First-principles data

Within r²SCAN+rVV10, MgInAlS₄ (I-4, #82) is found to have a net spin moment of 0.00 Bohr magnetons per atom.